When iridium cobalt cadmium silicide (IrCoCdSi) (P4mm, tetragonal) is calculated with PET-OMat-S (machine-learned potential), the average volume per atom is 14.0 A^3/atom.
When the (0001) 4H-germanium surface (19.7-Å-thick slab passivated with hydrogen) is calculated with HSEsol, the VBM depth below vacuum is 4.66 eV.